neutral In–O bond hydrolysis in InCl₂(H₂O)–OIn(OH)₂(H₂O) (In₂O₃ cluster model) in water, 3 further explicit waters, in pure water, hydrolysis by LC-ωPBE-D3(BJ)/SMD//B3LYP-D4 (remark: this method missed its lab check; the metal has fewer neighbors than in many solids, so may react far more easily than its film; the metal may hold too few waters; ωB97M-V's barriers on metals are below measured ones; forms with a further bridge, which can be much lower, were left out) -> largest free energy barrier at 25 °C measured from the reactants or any preceding minimum 38.9 kJ/mol, decadic logarithm of the Eyring–Polanyi rate per bond in s⁻¹ at 25 °C in neat water 6.0
the aqueous cleavage of the Ti-O bond of Ti(OH)3-OTi(OH)3 (a cluster model of TiO2) by F⁻, 4 further explicit waters, etchant at 1 mol/L, a path on which the metal first binds the new group by PBE0-D3(BJ)/SMD//B3LYP-D4 (remark: this method missed its lab check; the metal has fewer neighbors than in many solids, so may react far more easily than its film; the metal may hold too few waters; ωB97M-V's barriers on metals are below measured ones; forms with a further bridge, which can be much lower, were left out) -> largest free energy barrier at 25 °C measured from the reactants or any preceding minimum 42.2 kJ/mol, log10 of the reaction rate per bond in 1/s from the Eyring equation at 25 °C with 1 M etchant 5.4